Simulation summary

| crystal | case | functional | remark | bond length F-Al (to the adsorbate) [Å] |
|---|---|---|---|---|
| Si(111) with a full monolayer of F, one bound to each top Si atom | surface F atom (bonded to Al of the adsorbate; level with the adsorbate-free surface's top heavy atom) beside reacted AlMe2Cl (turned into C2H6AlClF (with F from the slab, on Si)), coverage 0.87 per nm² | r2SCAN+rVV10 | an idealized termination; other products may be lower | 1.72 |